Computed values

compound, symmetry, system, functional, remark, result, experimental value
(110) PtLa surface, Fm-3m, 12.6-Å-thick slab, sX-LDA, -, density of states within about 0.2 eV of the Fermi energy 0.531 states/eV per atom, -
ordered Sc2Te1.75Se1.25, Pm, -, PET-MAD-S 1.6 (machine-learned potential), -, bulk elastic modulus 50 GPa, -
Sn2Zn2Sr, P21/m, -, GGA-PBEsol, -, density of states within about 0.2 eV of the Fermi energy 0.215 states/eV per atom, -
Al2Ga3N3P2, R3m, -, r²SCAN, -, density of states within about 0.2 eV of the Fermi energy 0.060 states/eV per atom, -
(10-11) Sn4CuNi2 surface, R-3m, 3.6-Å-thick slab, HISS, doubtful: it includes the strain energy of another functional's geometry, surface formation energy 0.9 J/m2, -
HfRuPtSi2, I-4m2, "(100) surface, 7.9 Å film", DFT-LDA, -, computed Eg 0.0 eV, -
TaZr2TiSe8, C2/m, "As-on-Se substitution (site 1 of 4), 1-in-16 replacement", MS1, -, density of states within about 0.4 eV of the Fermi energy 0.297 states/eV per atom, -
aluminum antimonide (AlSb), P42/mnm, "(100) facet, 15.0-Å-thick slab", PBEsol+D3(BJ), -, IP 5.0 eV, AlSb (F-43m): ionisation energy 5.2 eV
TlSr, -, "(110) film, ~8 Å thick", r²SCAN, -, vacuum work function 3.2 eV, -
Ge8Se3STe4, -, sheet, HSE, doubtful: it includes the strain energy of another functional's geometry, ΔE_mix vs. isostructural 2D Ge2SeTe and 2D Ge2STe -0.128 meV atom⁻¹, -
(100) Pd7Nb surface, I4/mmm, 3.9-Å-thick slab, r2SCAN+SOC, -, density of states within about 0.2 eV of the Fermi energy 0.595 states/eV per atom, -
(001) rock-salt zirconium mononitride surface, -, 9.1-Å-thick slab, optB86b-vdW, doubtful: it includes the strain energy of another functional's geometry, surface formation energy 1.8 J/m2, -
AlIn2GaTeSeS2, Pm, -, GGA-PBEsol, -, volumetric mass density 5.135 g/cm3; ⟨dNN⟩ 2.506 Å; lattice constant a 4.627 Å; unit-cell edge length b 3.959 Å; unit-cell parameter c 10.54 Å; β (conventional cell) 90.82 deg, -
(100) In3P2As surface, C2, 12.6-Å-thick slab, HSE, -, computed minimum vertical band gap 1.589 eV, -
(110) Pd3CoFe2 surface, P4/mmm, 3.7-Å-thick slab, r²SCAN, -, surface formation energy 1.9 J/m2, -
AgBSe2, -, sheet, HSE, -, IP 6.1 eV, -
(10-11) Sn4SbP2 surface, R-3m, 7.0-Å-thick slab, r²SCAN, -, surface formation energy 0.5 J/m2, -
Al3La9N2, P-3m1, "Ga-on-Al substitution (site 2 of 2), 1-in-6 replacement", GGA-PBEsol, -, ΔE_sub -0.3 eV, -
HfP2O6F2, P-3m1, -, SCAN+rVV10, -, volume per atom 13 A^3/atom, -
V6CrFe, P4/mmm, -, WC, -, volume per atom 12 A^3/atom, -
Mg2La3Ag, P4/mmm, "Au substituting for Ag, 1 in 4", r²SCAN, -, lattice constant a 3.933 Å; unit-cell parameter c 11.65 Å; mean distance between the dopant and its 8 nearest neighbours 3.279 Å; per-atom volume change ΔV/V0 -0.383 %, -
ZnCd6S4Se3, R3m, "P-on-S substitution (site 3 of 4), 1-in-12 replacement", AM05, doubtful: it includes the strain energy of another functional's geometry, ΔE_sub 2.4 eV, -
(101) CaSr4Ba surface, P4/mmm, 13.3-Å-thick slab, r2SCAN+SOC, -, density of states within about 0.2 eV of the Fermi energy 1.464 states/eV per atom, -
MnGaAl, P42/mmc, "neutral Ga-on-Mn antisite, 24-atom cell, from the pure elements", r²SCAN, -, E_form 1.4 eV, -